Computed values

SiO2 on Si(110), Si atom (bonded to 3 O at 1.62 to 1.65 Å and 1 Si at 2.43 Å; 1.4 Å from the defect's centre; 4.4 Å into the amorphous SiO2 from the interface) at an O vacancy (charge 0; 3.4 Å into the amorphous SiO2 from the interface) in a stack by r2SCAN ΔSCF on HSE06 geometries (remark: atoms' shifts narrowly missed their lab check; one small model of the interface; the frozen core made Si's shifts 12% too large in test molecules; includes this model's interface dipole) => Si 2p binding energy shift with respect to the average in the interior of defect-free silicon 3.28 eV
WC [P-6m2], WC-type, equal tensile stress in all directions by RPBE => negative pressure −P at an average linear strain of 0.8% 8.43 GPa, negative pressure −P at an average linear strain of 2% 19.4 GPa, negative pressure −P at an average linear strain of 4% 33.8 GPa, negative pressure −P at an average linear strain of 6% 44.3 GPa, negative pressure −P at an average linear strain of 8% 51.5 GPa, negative pressure −P at an average linear strain of 10% 56.3 GPa
subsurface interstitial N under the Si/Ti-terminated C54-TiSi2(131) surface, axes a < b < c, the most weakly bound atom of an adsorbed layer of 5.4 N atoms/nm² (4 per cell), with the others left on the surface, most stable site 2.15 to 4.3 Å deep by rev-vdW-DF2 (remark: this method missed its lab check on pure metals) => energy with respect to surface-adsorbed N 1.66 eV
the aqueous cleavage of the Ge-O bond of Ge(OH)3-OSiH3 (a cluster model of SiGe's oxide) by water, 4 further explicit waters, in pure water, associative path by ωB97M-V/SMD//B3LYP-D4 (remark: this method missed its lab check; in ωB97M-V/SMD it lies below a neighboring minimum, so is no barrier from that side) => activation free energy from the separated reactants to the first transition state (Ge–O bond formation) at 25 °C 29.9 kJ/mol, TS2 free energy vs. free reactants (2 H transfers, 25 °C) 52.8 kJ/mol, G_rel of the 3rd TS (H transfer, T = 25 °C, zero at separated reactants) 50.0 kJ/mol, Gibbs free energy of the fourth transition state (Ge-O bond cleavage) relative to the separated reactants at 25 °C 38.3 kJ/mol
dissociation of adsorbed BH3 into adsorbed BH2 and H on Cl-precovered Ir(111) (7.8 Cl atoms per nm²), lateral cell area: 1.03 nm² by optB88-vdW//rev-vdW-DF2 (remark: not checked against measurements; the layer rearranges into a higher form than its reference, and a lower one may exist; an adsorbed state may be short-lived; the search may have missed a lower arrangement of the layer) => reaction energy relative to isolated adsorbed species, without coadsorbate interactions 0.11 eV
GaN(0001) with 75% of the surface Ga atoms terminated by NH2 and 25% by NH3, after adsorption of 3.8 HCl/nm², removal of one surface atom as NH3(g), A = 1.05 nm² per surface cell by rev-vdW-DF2//r2SCAN+rVV10 (remark: not checked against measurements; a rebuilt layer, which a real surface needn't reach; an upper bound; the polar slab has an unscreened field) => removal energy at the easiest site found, with any ligands taken from the surface 0.64 eV
Si-Ce co-doped Pbcn HfO2 (6.25 cat.% Si, 6.25 cat.% Ce), relaxed lattice parameters and positions (zero stress), one Hf28Si2Ce2O64 SQS, no configurational averaging by DFT (r2SCAN) (remark: not checked against measurements) => pseudocubic short-axis length 4.928 angstrom, intermediate axis length of the pseudocubic unit cell 5.169 angstrom, largest pseudocubic lattice parameter 5.672 angstrom
3-atom Bi cluster on a free-standing MoS2 monolayer with 1/16 of the top-layer S atoms removed, energetically preferred flat adsorption geometry by r2SCAN+rVV10 (remark: the flat form isn't level) => shortest Bi-Bi internuclear distance in the cluster 2.88 angstrom, nearest-neighbour distance to surface S 2.99 angstrom, sum of the Bader charges of the cluster atoms 0.59 e, μ_spin(cluster), Hirshfeld 0.0 μB, binding energy of the cluster to the surface, relative to the free cluster in the same frozen geometry (positive if bound) 1.52 eV